MgAl, slab model of the (11-20) surface, about 9 Å thick ({110} on the underlying cubic axes), with In for the outermost Mg | LDA (remark: doubtful) | electronic DOS in a window of about ±0.2 eV centered on the Fermi energy: 0.325 states/eV per atom